Computed values

## C1 Hf1 (space group No. 225), vacancy-mediated Re diffusion, substituting for Hf, as a complex with a vacant Hf site
r2SCAN meta-GGA results
Bader charge of Re (in the lowest state): 1.12 e
magnetic moment of Re (in the lowest state): 0 μB
relaxation volume (in the lowest state): -3.6 Å³
shortest Re-C distance (in the lowest state): 1.95 Å